Simulation summary

Q: What does DFT-PBE give for orthorhombic FePt₂Ni (space group Pmm2)?
A: The DOS within ~0.4 eV of EF is 0.886 states/eV per atom, the spin polarisation of the electronic states near the Fermi level is -48.57 % and the maximum spin magnetic moment on a single atom is 2.958 Bohr magnetons.

Q: What does DFT (r2SCAN) give for a substitutional Fe impurity at the Pt site (FePt) in orthorhombic Ir₂PtCu₂Al₃ (space group Cmm2) (substitution level 1/4)?
A: The DOS within ~0.4 eV of EF is 0.375 states/eV per atom, the spin polarisation of the electronic states near the Fermi level is -6.87 %, the total spin moment per cell is 3.306 Bohr magnetons and the maximum spin magnetic moment on a single atom is 3.083 Bohr magnetons.